Simulation summary

Ga₂SiV₅ (space group I4/mcm), Al_Ga, doped with 25% aluminum by DFT (r2SCAN) -> a-axis length 6.322 Å, unit cell dimension c 10.88 Å, average bond length at the dopant site (9 nearest neighbors) 2.521 Å, ΔV_atom/V_atom 0.175 %
NaCuF₃ (sodium copper trifluoride) (space group Pnma), (100) surface plane, thickness t = 8.3 Å by DFT (r2SCAN) -> surface energy 0.41 J/m^2
Mo₄Zr (space group I4/m), (100) surface plane, thickness t = 3.6 Å by DFT (PBEsol) -> surface energy 2.92 J/m^2
CrO₆Sr₂Ti (space group Fm3̄m), Cl_O, substituted fraction x = 1/24 by TASK -> density of electronic states g(E) within roughly 0.4 eV on either side of the Fermi level 0.202 states/eV per atom, spin polarization near the Fermi level 99.97 %, total magnetic moment per cell 9 μB, largest on-site spin moment 2.686 μB